crystal, symmetry, method, remark, result
Sn3CrAg8Te4S8, "Fmm2, #42", r2SCAN+rVV10, -, maximum local magnetic moment 2.16 μ_B; saturation magnetisation μ_0M_s 0.00 T; magnetic energy difference ΔE = E_other − EFM (lowest-energy other order) -7 meV per magnetic atom
Cu3GeO4, "Pmn2_1, #31", r2SCAN+rVV10, the magnetic order is undecided, maximum local magnetic moment 0.35 μ_B; saturation magnetisation μ_0M_s 0.13 T; magnitude of the spin polarization at the Fermi level 100 %; magnetic energy difference ΔE = E_other − EFM (lowest-energy other order) 0.0 meV per magnetic atom